An O atom (bonded to 1 In, 1 Ga and 1 Zn; 3.15 Å from the defect) at interstitial H (charge -1; as H on metal; nearest metals Ga at 1.6 Å, Zn at 1.8 Å, Ga at 3.0 Å, Zn at 3.2 Å and Ga at 3.3 Å) in low-density a-InGaZnO4 model with ρ = 5.24 g·cm⁻³ was studied in LAK on r²SCAN geometries (remark: such values missed their lab check; a learned potential made the glass; usually not the lowest form at this charge), where its quadrupole coupling C_Q of ¹⁷O equals -4.24 MHz.